Ba$_2$LaFeO$_6$ (#225) / GGA-PBEsol (remark: not the ground state; doubtful) / hole effective mass (harmonic mean over directions) 1.722 mₑ
CsLi$_2$Sb (#59) / r2SCAN+D3(BJ) (remark: doubtful) / hole effective mass (harmonic mean over directions) 0.406 mₑ
PbZn$_2$HgSe$_2$Te$_2$ (#8) / DFT-LDA / hole effective mass (harmonic mean over directions) 0.627 mₑ / modulus of rigidity (Hill average) 11.84 GPa / E$_{Hill}$ 31.87 GPa / Hill-averaged Poisson ratio 0.346 / polycrystalline longitudinal sound velocity 2.661 km/s
Ba$_2$PI (#160) / TASK (remark: doubtful) / hole effective mass (harmonic mean over directions) 2.851 mₑ
K$_2$PdCl$_4$ (#123) / LAK (remark: doubtful) / hole effective mass (harmonic mean over directions) 2.525 mₑ
TiZrSnS$_6$ (#8) / r2SCAN+D3(BJ) / hole effective mass (harmonic mean over directions) 0.931 mₑ / Γ-point frequency of the computational cell's topmost phonon branch 363.7 cm-1
Y4O4I3Br (Cm) / rVV10 / hole effective mass (harmonic mean over directions) 0.648 mₑ / modulus of rigidity (Hill average) 19.44 GPa / E$_{Hill}$ 50.21 GPa / Γ-point frequency of the computational cell's topmost phonon branch 486.0 cm-1 / enthalpy of mixing ΔH$_{mix}$ from the R-3m end members YOBr and YOI 0.854 meV/atom / Hill-averaged Poisson ratio 0.291
CaMgSe$_2$ (#123) / GLLB-SC / hole effective mass (harmonic mean over directions) 0.437 mₑ
Ba$_3$SrMg$_2$P$_4$ (#8) / r2SCAN meta-GGA / hole effective mass (harmonic mean over directions) 0.613 mₑ / Γ-point frequency of the computational cell's topmost phonon branch 302.0 cm-1 / enthalpy of mixing ΔH$_{mix}$ from the Cmc21 end members Ba$_2$MgP$_2$ and Sr$_2$MgP$_2$ -7.701 meV/atom
HgCdZn$_6$Se$_8$ (#111) / r2SCAN meta-GGA / hole effective mass (harmonic mean over directions) 0.255 mₑ
GaSbO$_4$ (#13) / GGA-PBEsol (remark: doubtful) / hole effective mass (harmonic mean over directions) 4.421 mₑ
Ge$_2$SO$_3$ (#4) / GGA-PBEsol / hole effective mass (harmonic mean over directions) 2.971 mₑ / modulus of rigidity (Hill average) 20.84 GPa / E$_{Hill}$ 47.79 GPa / Γ-point frequency of the computational cell's topmost phonon branch 877.4 cm-1 / enthalpy of mixing ΔH$_{mix}$ from the P41212 end members GeO$_2$ and GeS$_2$ 33.03 meV/atom / Hill-averaged Poisson ratio 0.146
Sr$_3$Ca$_3$As$_4$P$_2$ (#189) / HSE06 hybrid DFT / hole effective mass (harmonic mean over directions) 0.509 mₑ / enthalpy of mixing ΔH$_{mix}$ from the P-62m end members Ca$_3$As$_2$P and Sr$_3$As$_2$P 10.57 meV/atom
Lu2S2O6ClF (Pm) / GGA-PBEsol (remark: doubtful) / hole effective mass (harmonic mean over directions) 3.675 mₑ
Zn$_2$Sn$_2$GeO$_8$ (#5) / r2SCAN meta-GGA (remark: doubtful) / hole effective mass (harmonic mean over directions) 1.784 mₑ
K2Ca2I5Br (P1) / r2SCAN+rVV10 (remark: doubtful) / hole effective mass (harmonic mean over directions) 1.379 mₑ
Rb$_2$LuGaBr$_5$Cl (#1) / TM (remark: doubtful) / hole effective mass (harmonic mean over directions) 0.779 mₑ
Rb$_5$NaO$_2$Te (#123) / LAK / hole effective mass (harmonic mean over directions) 2.697 mₑ
Pb6S5Te (C2/m) / AM05 (remark: doubtful) / hole effective mass (harmonic mean over directions) 0.122 mₑ
HfAuIn (#216) / r2SCAN meta-GGA (remark: doubtful: two programs disagree under PBEsol) / hole effective mass (harmonic mean over directions) 0.512 mₑ
Cu$_2$HgSiSe$_2$S$_2$ (#42) / HSE06 hybrid DFT / hole effective mass (harmonic mean over directions) 0.483 mₑ / enthalpy of mixing ΔH$_{mix}$ from the I-42m end members Cu$_2$HgSiS$_4$ and Cu$_2$HgSiSe$_4$ 6.612 meV/atom
HfTiS$_4$ (#31) / GAM / hole effective mass (harmonic mean over directions) 1.068 mₑ
LaIn2BiS4 (P2/m) / r2SCAN meta-GGA / hole effective mass (harmonic mean over directions) 0.430 mₑ / Γ-point frequency of the computational cell's topmost phonon branch 258.6 cm-1
LiLaTe$_2$ (#164) / GGA-PBEsol / hole effective mass (harmonic mean over directions) 0.488 mₑ / modulus of rigidity (Hill average) 19.19 GPa / E$_{Hill}$ 47.56 GPa / elastic stiffness coefficient c$_{11}$ 61.03 GPa / elastic stiffness coefficient c$_{12}$ 21.69 GPa
Cs$_4$Ca$_2$MgZnAs$_4$ (#121) / GGA-PBEsol (remark: doubtful) / hole effective mass (harmonic mean over directions) 1.001 mₑ
Mg$_2$Sn$_2$P$_3$Sb (#5) / SG4 / hole effective mass (harmonic mean over directions) 0.195 mₑ / Γ-point frequency of the computational cell's topmost phonon branch 353.6 cm-1
InAl2PAs2 (I-4m2) / GGA-PBEsol / hole effective mass (harmonic mean over directions) 0.202 mₑ / modulus of rigidity (Hill average) 35.75 GPa / E$_{Hill}$ 91.82 GPa / elastic stiffness coefficient c$_{11}$ 127.6 GPa / elastic stiffness coefficient c$_{12}$ 32.34 GPa
CuIrSnS4 (Imma) / r2SCAN meta-GGA / hole effective mass (harmonic mean over directions) 0.663 mₑ
SrAgI$_2$Br (#5) / PBEsol+D3(BJ) / hole effective mass (harmonic mean over directions) 1.601 mₑ
PbGeO4 (I41md) / r2SCAN meta-GGA / hole effective mass (harmonic mean over directions) 1.525 mₑ
Ca$_2$AgInSe$_4$ (#121) / GGA-PBEsol (remark: doubtful) / hole effective mass (harmonic mean over directions) 3.981 mₑ
In3Y2SbTe6 (Cm) / N12-SX / hole effective mass (harmonic mean over directions) 0.284 mₑ / enthalpy of mixing ΔH$_{mix}$ from the R3m end members InYTe$_2$ and InSbTe$_2$ 1.825 meV/atom